Computed values

We ran r2SCAN+D3(BJ) on an As atom occupying a Sn lattice site (As_Sn) (next to 4 Au and 2 Cu) in Au2CuSn3 (Cmc21) (16.7% As doping) and found that its density of states N(E) averaged over approximately EF ± 0.4 eV is 0.351 states/eV per atom.
We ran RPBE on the (11-20) surface of O3-NaScO2 (R-3m) (7.9 Å film) and found that its calculated smallest valence-to-conduction band gap at the same k-point is 3.199 eV.
We ran PET-OMAD-S (machine-learned potential) on CsRbPtCl3Br3 (R3m) and found that its volume per atom is 30.6 Å^3/atom.
When La2Sc8AlInN12 (C2/m) is calculated with DFT-PBEsol, the volume per atom is 12.3 Å^3/atom.
We ran DFT-PBEsol on a neutral Lu monovacancy (V_Lu) in spinel Lu2MnS4 (pure-element reservoirs, 28-atom supercell) (remark: doubtful) and found that its ΔEf is 7.74 eV.
When the (111) surface of diamond cubic Si (Fd-3m) (12.5 Å film, hydrogen-capped) is calculated with DFT-PBEsol, the ionization potential is 4.73 eV.
Experimentally, bulk Ga0.5In0.5P (alloy, F-43m) has a band gap of 1.9 eV (298 K, direct, random alloy (disordered Ga/In)). We ran DFT-PBEsol on the (11-20) surface of InGaP2 (P3m1) (8.0 Å film) and found that its calculated smallest valence-to-conduction band gap at the same k-point is 1.777 eV.
We ran DFT-HSE06 on Pb2SnTiO6 (P4mm) and found that its calculated largest gap near EF is 3.426 eV and its calculated energy separation between the highest filled and lowest empty states is 3.426 eV.
We ran DFT-PBEsol on a neutral Sn-on-S antisite defect (Sn_S) (next to 2 Hf and 1 Sn) in a sheet of Hf2SnS6 (27 atoms/cell) (remark: doubtful: the k-points may have missed a band edge, or a crossing of bands) and found that its conduction band minimum below the vacuum level is 5.33 eV.
We ran DFT-PBEsol on a (10-11)-oriented BaCd2Sb2 surface (P-3m1) (7.3 Å thick layer) and found that its conduction band minimum below the vacuum level is 3.18 eV.
We ran DFT-PBE on Au substituting for Hg in Hg2ZnTe3 (C2) (1 in 8) and found that its cell length a is 7.457 Å, its unit-cell edge length b is 4.832 Å, its c-axis lattice parameter is 10.26 Å, its average distance from the impurity site to the 2 nearest atoms is 2.671 Å and its ΔV/V (per-atom volumes) is -2.383 %.
We ran DFT-r2SCAN on a neutral Al monovacancy (V_Al) (site 1 of 5) in CuAl7 (P2/m) (32 atoms/cell) and found that its density of states N(E) averaged over approximately EF ± 0.4 eV is 0.360 states/eV per atom.
When InGaSe2 (Pm) is calculated with r2SCAN+D3(BJ)-ATM, the harmonic mean of the directional hole effective masses is 0.224 m_e.
When YScAs2 (P4/mmm) is calculated with DFT-PBEsol, the density of states N(E) averaged over approximately EF ± 0.2 eV is 0.122 states/eV per atom.
When a neutral Al-on-As antisite defect (Al_As) in Al4P3As (Amm2) (pure-element reservoirs, 32-atom supercell) is calculated with DFT-PBE, the ΔEf is 3.81 eV.
We ran rev-vdW-DF2 on a 2D slab of ZnSiTe3 (R3m) (3 ML) and found that its average nearest-neighbor distance is 2.737 Å, its z_max − z_min of the atomic positions is 25.21 Å and its mean interlayer distance is 9.319 Å.
We ran DFT-HSE06 on a (100)-oriented SnSi2Ge3 surface (Pmn21) (H-passivated thin film, t = 6.1 Å) and found that its conduction band minimum below the vacuum level is 2.94 eV.
When NaLiAg6I8 (F-43m) is calculated with DFT-PBEsol, the volumetric mass density is 5.063 g/cm3, the average nearest-neighbor distance is 2.816 Å, the cell length a is 13.05 Å, the average distance from Li to its 4 nearest neighbors is 2.808 Å and the average distance from Na to its 4 nearest neighbors is 2.968 Å.
We ran DFT-r2SCAN on a neutral C monovacancy (V_C) (site 1 of 2) in Hf2TaC3 (Immm) (30 atoms/cell) and found that its density of states N(E) averaged over approximately EF ± 0.4 eV is 0.208 states/eV per atom.
We ran SevenNet-l3i5 (machine-learned potential) on a Si atom occupying an Al lattice site (Si_Al) (site 1 of 2) in InB2AlP4 (Amm2) (1-in-4 replacement) (remark: doubtful: it relaxed to a cell whose proportions differ from the given one's by over 8%) and found that its substitution energy E_sub is 0.73 eV.
When a neutral I monovacancy (V_I) in demicheleite-(I) (BiSI) (pure-element reservoirs, 24-atom supercell) is calculated with LAK (remark: doubtful: it includes the strain energy of another functional's geometry), the ΔEf is 2.13 eV.
When a (100)-oriented Au3Bi surface (Pmmn) (9.1 Å thick layer) is calculated with DFT-PBEsol, the surface energy per unit area is 0.87 J/m².
We ran DFT-PBEsol on a (110) slab of TiO2(B) (C2/m) (7.1 Å thick layer) and found that its average nearest-neighbor distance is 1.817 Å, its film thickness measured between the outermost atomic centers is 6.283 Å and its shortest interatomic distance d_min is 1.752 Å.
When a (11-20)-oriented AgAl surface (R-3m) (8.9 Å thick layer) is calculated with DFT-PBEsol, the work function Φ is 4.12 eV.